Simulation summary

Crystal, Space group, System, Functional, Remark, Result
zinc-blende gallium monoarsenide, -, "Ga_As center, net spin 0 μB at charge 0 and 1 μB at charge -1", DFT-HSE06, the spin is unsure; such values missed their lab check, "relaxation energy (charge 0, from the geometry of charge -1) 0.20 eV; Huang Rhys factor (charge 0, from the geometry of charge -1) 16; effective phonon energy (charge 0, along the 0/-1 configuration coordinate) 12 meV; relaxation energy (charge -1, from the geometry of charge 0) 0.44 eV; Huang Rhys factor (charge -1, from the geometry of charge 0) 21; effective phonon energy (charge -1, along the 0/-1 configuration coordinate) 20 meV"
"Ge(111), with one F on each top Ge atom", -, "etch step (*Ge)3GeF + H2O(g) → (*Ge)3Ge(OH) + HF(g) (H2O replacing F), 1.25 nm² cell", r²SCAN+rVV10, not checked against measurements, "adsorption energy before reaction (negative if bound) -0.57 eV; reaction energy (from the separated reactants to the separated products) 0.14 eV; reaction energy (from the separated reactants to the adsorbed products, before desorption) -0.35 eV; desorption energy of the gaseous product 0.49 eV"
C-type yttrium sesquioxide, -, "Ge_Y center, on the Y site with 6 O neighbours at a mean 2.28 Å, net spin 1 μB at charge 0 and 0 μB at charge -1", DFT-r2SCAN, one charge is never the lowest (negative U), mass-weighted displacement ΔQ between the charge states (0/-1) 5.19 amu^½ Å; largest displacement of an atom between the charge states (0/-1) 0.62 Å
amorphous InGaO_x (In/Ga = 1/1), -, "O atom (bonded to 1 In and 2 Ga; 3.49 Å from the defect) at interstitial H (charge -1; as a hydroxyl; nearest metals Ga at 2.3 Å, Ga at 2.6 Å, In at 2.6 Å, Ga at 2.7 Å and In at 2.7 Å)", HSE06 on r²SCAN geometries, "such values missed their lab check; a learned potential made the glass; metals trap two of the electrons, and in HSE06 such forms are almost never as stable as charge +1; includes a lasting rearrangement of the glass", quadrupole coupling C_Q of ¹⁷O 4.35 MHz
monoclinic zirconium(IV) oxide, -, "N_i center, net spin 1 μB at charge +2 and 0 μB at charge +1", DD-r²SCAN, "other motions may carry the capture; such barriers missed their lab check, and real ones can be far lower", Marcus capture barrier (electron capture at charge +2) 0.29 eV
"amorphous multicomponent oxide with In, Ga and Zn cations in a mole ratio of 2:1:3", -, "O atom (bonded to 1 In and 2 Ga; 3.04 Å from the defect) at an O vacancy (charge 0; the missing O was bonded to 1 Ga and 3 Zn; nearest metals Ga at 1.6 Å, Zn at 1.7 Å, Zn at 1.9 Å, Zn at 2.4 Å and Zn at 3.4 Å)", DFT-r2SCAN, such values missed their lab check; a learned potential made the glass, quadrupole coupling C_Q of ¹⁷O 3.91 MHz; field-gradient asymmetry η 0.08
the aqueous cleavage of the Si-H bond of SiF3-H by water (helped by NH3), -, "3 further explicit waters, etchant at 1 mol/L, associative path", ωB97M-V/SMD//B3LYP-D4, this method missed its lab check, gas-phase electronic part of the Gibbs energy barrier at 25 °C 161.0 kJ/mol; continuum solvation part of the Gibbs energy barrier at 25 °C -62.2 kJ/mol; zero-point part of the Gibbs energy barrier at 25 °C -11.8 kJ/mol; thermal enthalpy part of the Gibbs energy barrier at 25 °C -4.9 kJ/mol; entropic (-TΔS) part of the Gibbs energy barrier at 25 °C 10.2 kJ/mol
gas-phase dissociative electron attachment e⁻ + Ti(C5Me5)H3 → Ti(C5Me5)H2 + H⁻, -, -, r²SCAN-D4//ωB97X-D3(BJ), not checked against measurements, thermochemical threshold energy at 0 K 1.88 eV
[Ce(C8H4O4)(H2O)8]+ in water, -, "tricapped trigonal prismatic, doublet, ligand bound by 1 carboxyl O; ligand, in any protonation state: phthalate", B3LYP-D4/C-PCM with no outer waters, -, O-H bond length of the most positive H 0.970 Å; zero-point energy 790.1 kJ/mol; coordination number of Ce 9
Re, P63/mmc, "in tension along [2-1-10], other stresses relaxed", DFT-r2SCAN, "in r2SCAN the structure is unstable, or nearly so, even before it's strained; the structure may change to another form before the highest stress", "transverse strain (along [0001], at 15.6% tensile strain) -4.8 %; transverse strain (along [0001], at 16.2% tensile strain) -4.9 %; transverse strain (along [0001], at 17.5% tensile strain) -5.2 %"
regular Hf atom (as a self-trapping site) near the interface of La-doped HfO2/SiO2 on Si(001), -, "3.9 Å into the amorphous HfO2 from interface 2, the first interface of SiO2 with HfO2, at a site bonded to 5 O", DFT-HSE06, one site in one model; shallow levels aren't counted, stable charge across the gap of Si 0.00 e
InGaZnO4 (R3m) with Sb on 25% of the Zn sites (3.1×10²¹ cm⁻³), -, "crystal with Ga and Zn in separate layers, periodic array of neutral dopants, at the undoped r2SCAN lattice, site symmetry 1, no spin-orbit coupling", HSE06 on r²SCAN geometries, "not checked against measurements; the host is distorted throughout the cell; another form is close in energy, and other methods may prefer it", Fermi level above the conduction band edge (undoped host with as many electrons in jellium) 2.116 eV